Computed values

formula	symmetry	system	theory	result
orthorhombic IrNiGe₂	#31	+0.5% biaxial strain in the (001) plane	PBE	longest distance from Ir to its first shell of neighbours 3.039 Å; strain normal to the (001) plane -0.568 %
orthorhombic Ru₄IrNi₃	#42	-3% biaxial strain in the (010) plane	PBEsol	longest distance from Ir to its first shell of neighbours 2.606 Å; strain normal to the (010) plane 2.561 %
Ir2Co5Ni	C2/m	-0.8% uniaxial strain along [100]	PBEsol	longest distance from Ir to its first shell of neighbours 2.576 Å; mean transverse strain 0.198 %
monoclinic IrPt₃Si₄	#6	-2.4% biaxial strain in the (010) plane	r2SCAN	longest distance from Ir to its first shell of neighbours 2.928 Å; strain normal to the (010) plane 2.704 %
monoclinic Ti₄W₃IrSi₈	#6	at 12 GPa	PBEsol	longest distance from Ir to its first shell of neighbours 2.538 Å; change in volume -5.455 %
monoclinic Ti₄Ir₇Co	#12	at 5 GPa	PBEsol	longest distance from Ir to its first shell of neighbours 3.008 Å; change in volume -1.793 %
W2IrAg	Pmm2	-	PBE	longest distance from Ir to its first shell of neighbours 2.873 Å
monoclinic IrPtSi₂	#11	-0.75% biaxial strain in the (001) plane	PBE	longest distance from Ir to its first shell of neighbours 3.036 Å; strain normal to the (001) plane 0.642 %